Computed values

MACE-MPA-0 (machine-learned potential) run on hexagonal NbSTe (P6̄m2) (remark: doubtful: it includes the strain energy of another functional's geometry) finished: enthalpy of formation = -0.68 eV/atom